First-principles data

Compound, Symmetry, Theory, Result
N3Sc2Y, "P-3m1, no. 164", PET-MAD-S 1.6 (machine-learned potential), shear modulus (Hill average) 144.2 GPa; Young's modulus (Hill average) 338.0 GPa; elastic constant C11 357.2 GPa; elastic constant C12 79.28 GPa; elastic constant C13 72.61 GPa; elastic constant C33 381.5 GPa
NbO8SnV2, "Immm, no. 71", PET-OMat-S (machine-learned potential), shear modulus (Hill average) 89.14 GPa; Young's modulus (Hill average) 229.4 GPa; highest zone-centre vibration of the computed cell 704.2 cm⁻¹; Poisson's ratio (Hill average) 0.287; longitudinal speed of sound in a polycrystal 7.492 km/s; transverse speed of sound in a polycrystal 4.096 km/s
Ge7Si, "P-43m, no. 215", MACE-MPA-0 (machine-learned potential), shear modulus (Hill average) 43.22 GPa; Young's modulus (Hill average) 108.8 GPa; energy of mixing from Si and Ge in the Fd-3m structure 3.932 meV/atom; Poisson's ratio (Hill average) 0.259; Vickers hardness (empirical estimate) 6.527 GPa; longitudinal speed of sound in a polycrystal 5.225 km/s
BiSbSe2Te, R3m, DFT (LDA), shear modulus (Hill average) 28.63 GPa; Young's modulus (Hill average) 71.42 GPa; elastic constant C11 93.21 GPa; elastic constant C12 27.84 GPa; elastic constant C13 31.99 GPa